First-principles data

[GGA-PBE] HgZnS2 (R3m), neutral S-on-Hg antisite, 28-atom cell, from the pure elements: formation energy = 2.5 eV
[revTPSS] BiSc₃Se₂Te₃S, neutral missing Te atom (next to 3 Sc) in a sheet, 20-atom cell, chemical potentials of the pure elements (remark: doubtful: it includes the strain energy of another functional's geometry): formation energy = 2.9 eV
[r²SCAN+D3(BJ)] tetradymite-type Bi₂Se₂Te, neutral antisite Bi on the Se sublattice, 35-atom cell, chemical potentials of the pure elements: formation energy = 1.3 eV
[GGA-PBE] InGaAlN₃ (Cm), neutral missing N atom (next to 1 Al, 2 Ga and 1 In), 36-atom cell, chemical potentials of the pure elements: formation energy = 2.8 eV
[LDA] CrO₃ (Ama2), neutral missing O atom (site 3 of 3), O-rich limit, 32-atom supercell (remark: doubtful: it includes the strain energy of another functional's geometry): formation energy = 2.2 eV
[r²SCAN] GaAlBAs₃ (P3m1), neutral antisite Al on the Ga sublattice, 24-atom cell, chemical potentials of the pure elements: formation energy = -0.3 eV
[PBE+D3] InGaZnO₄ (R3m), neutral missing Zn atom, 28-atom cell, chemical potentials of the pure elements (remark: doubtful: it includes the strain energy of another functional's geometry): formation energy = 6.4 eV
[GGA-PBEsol] Ba2TaZrO6 (P4/mmm), neutral Ba vacancy, 30-atom cell, from the pure elements: formation energy = 2.1 eV
[GGA-PBE] CdNiTiTe₄, neutral missing Cd atom in a sheet, 28-atom cell, chemical potentials of the pure elements: formation energy = 0.5 eV
[GGA-PBE] Bi2O2Se (I4/mmm), neutral Bi vacancy, 25-atom cell, from the pure elements (remark: doubtful: it includes the strain energy of another functional's geometry): formation energy = 4.0 eV
[revPBE] Ga₂TeSe, neutral missing Te atom (site 3 of 3) in a sheet, 36-atom cell, chemical potentials of the pure elements (remark: doubtful: it includes the strain energy of another functional's geometry): formation energy = 2.0 eV
[GGA-PBEsol] CdHgSTe (R3m), neutral missing Hg atom, 28-atom cell, chemical potentials of the pure elements: formation energy = 1.9 eV